| Crystal | Symmetry | Case | Method | Remark | Result | expt. |
|---|---|---|---|---|---|---|
| Po3 Ra1 (100) | P4/mbm | 12.3 Å thick film | r2SCAN | - | theoretical band-gap energy 0.87 eV | - |
| Co2 Mo1 Rh1 (11-20) | P3m1 | 5.3 Å thick film | HSE06 | doubtful: it includes the strain energy of another functional's geometry | E_surf 2.27 J/m2 | - |
| BaVRuO6 | P312 | (11-20) surface, 7.7 Å film | r2SCAN | not the ground state | electron affinity (EA) 4.80 eV | - |
| Cs1 Cu3 O2 | P-3m1 | Pt-for-Cu substitution, 11.1% Pt doping | optB88-vdW | doubtful: the moment doesn't fit the electron count, so bands are partly filled on this k-mesh | net spin magnetisation per cell 0.630 μ_B; largest on-site spin moment 0.205 μ_B | - |
| Hf2 S4 Se2 Zr1 | - | neutral vacant Zr site in a sheet, 36 atoms per supercell | HSE06 | doubtful | ionization potential 6.81 eV | - |
| Sb2 Zn1 (001) | P21/c | 12.9 Å thick film | HSE06 | - | ionization potential 5.18 eV | - |
| Ag1 Au5 | - | (10-10)-oriented slab, film thickness ca. 9 Å, Miller–Bravais indices {11-20} in the underlying hexagonal lattice | PBEsol | - | N(E) within ~0.2 eV of EF 0.286 states/eV per atom | - |
| silver chloride (AgCl) | P42/mnm | (110) facet, 7.5 Å thick film | HSE06 | doubtful: the cells may differ in a second way, such as a distortion that only some of them made, so their differences needn't come from the stated change | electron affinity (EA) 3.89 eV | AgCl (Fm-3m): electron affinity = 3 eV |
| Se4 Ti1 Zr1 | P2/m | Ta-for-Zr substitution, sublattice concentration 1/4 | HSE06+D3(BJ) | - | N(E) within ~0.4 eV of EF 0.241 states/eV per atom | - |
| Ir1 Na1 S2 | P-3m1 | neutral vacant Ir site, 36 atoms per supercell | vdW-DF | - | theoretical largest energy gap near the Fermi level 0.975 eV; theoretical HOMO-LUMO energy gap ΔEHL 0.000 eV | - |
| Br1 H1 Hf1 S1 | - | In-for-Hf substitution in a sheet, sublattice concentration 1/9 | PET-OMat-S (machine-learned potential) | - | ΔE_sub 4.18 eV | - |
| As1 Hf4 N2 Sn1 | P-6m2 | neutral Hf-on-Sn antisite defect, 32 atoms per supercell | PBEsol | doubtful | N(E) within ~0.4 eV of EF 0.399 states/eV per atom | - |
| As4 S3 Si1 Y8 | R-3m | - | HISS | - | N(E) within ~0.4 eV of EF 0.189 states/eV per atom | - |
| Mg1 Pt2 W1 | P4/mmm | neutral vacant Mg site, 32-atom simulation cell, with respect to the elemental phases | HSE06 | doubtful: it includes the strain energy of another functional's geometry | formation energy E_f 1.82 eV | - |
| NbIr2Cu | - | (100) film, about 8 Å thick ({110} on the underlying tetragonal axes), with Zn for the outermost Cu | HSE06 | - | WF 4.58 eV | - |
| V2Ru3In | P4/mmm | neutral Ru vacancy (4-fold site), 24-atom cell | PBEsol | - | average outward relaxation of the first-neighbor shell around the defect -0.077 angstrom; maximum host-atom displacement 0.144 angstrom | - |
| MgVO3 | Cmcm | Sc substituting for V, 1 in 8 | r2SCAN | - | a 5.264 angstrom; b-axis lattice constant 10.16 angstrom; cell parameter along the c axis 5.240 angstrom; average distance from the impurity site to its closest neighbour 1.802 angstrom; per-atom volume change ΔV/V0 1.048 % | - |
| magnesium metavanadate (MgV2O6) | C2/m | Zn-for-vanadium substitution, sublattice concentration 1/6 | PBEsol | - | a 9.858 angstrom; b-axis lattice constant 3.238 angstrom; cell parameter along the c axis 7.403 angstrom; average bond length at the dopant site (5 nearest neighbors) 1.967 angstrom; per-atom volume change ΔV/V0 -0.374 % | - |
| Ti5Nb2C6N | P1 | - | r²SCAN+rVV10 | - | N(E) within ~0.4 eV of EF 0.271 states/eV per atom | - |
| Ga2 Ti1 Zr2 (101) | P4/mbm | 6.6 Å thick film | r2SCAN | doubtful | WF 3.61 eV | - |
| silver tetracyanoborate (AgBC4N4) | P-43m | - | HISS | - | theoretical largest energy gap near the Fermi level 6.717 eV; theoretical HOMO-LUMO energy gap ΔEHL 6.717 eV | - |
| Al7 Co5 Ni2 | P-1 | neutral Al-on-Co antisite defect (site 1 of 3), 28 atoms per supercell | r2SCAN | doubtful: the result may have an error that comes from the set-up or the analysis | average outward relaxation of the first-neighbor shell around the defect 0.036 angstrom | - |
| S3 Se1 Zn4 | R3m | Hg-for-Zn substitution (site 3 of 4), sublattice concentration 1/16 | vdW-DF2 | doubtful: it includes the strain energy of another functional's geometry | ΔE_sub 1.64 eV | - |
| S1 Te1 W1 | F-43m | As-for-S substitution, sublattice concentration 1/16 | vdW-DF2 | doubtful: the cells may differ in a second way, such as a distortion that only some of them made, so their differences needn't come from the stated change | N(E) within ~0.4 eV of EF 0.604 states/eV per atom | - |
| hafnium indium carbide (Hf2InC) | R3m | Ti-for-Hf substitution (site 1 of 2), sublattice concentration 1/14 | PBEsol | - | ΔE_sub 0.14 eV | - |
| Sc6Zn7 | R-3m | - | r2SCAN | - | formation energy -0.30 eV per atom | - |
| Ru1 W3 | Pm-3n | vanadium-for-W substitution, sublattice concentration 1/24 | LDA | doubtful: it includes the strain energy of another functional's geometry | ΔE_sub -0.54 eV | - |
| Cd3 S1 Se2 | P63mc | neutral vacant Cd site (next to 3 S and 1 Se), 48 atoms per supercell | r2SCAN | - | average outward relaxation of the first-neighbor shell around the defect -0.070 angstrom; maximum host-atom displacement 0.290 angstrom | - |
| Al1 B4 P3 Sb2 | R3m | - | HSE12s | - | median photon energy hν for optical transitions 5.582 eV | - |
| Co1 Cu1 Pt4 W2 | Pmmm | Cd-for-Cu substitution, sublattice concentration 1/4 | PBEsol | - | N(E) within ~0.4 eV of EF 1.185 states/eV per atom; net spin magnetisation per cell 0.001 μ_B; largest on-site spin moment 1.400 μ_B | - |
| I4 Mg1 V1 | R-3m | - | LDA | - | largest on-site spin moment 2.835 μ_B | - |
| Ag1 Co2 Cu1 (11-20) | R3m | 5.2 Å thick film | PBEsol | - | N(E) within ~0.2 eV of EF 0.806 states/eV per atom; spin polarization P close to the Fermi level -53.49 %; largest on-site spin moment 1.854 μ_B | - |